Hf3GeO8 (Cmmm), at 12 GPa
functional: DFT-r2SCAN
theoretical band gap E$_g$: 2.1 eV

NaIO2H2 (Cmcm)
functional: DFT-PBEsol
volume: 14 Å3/atom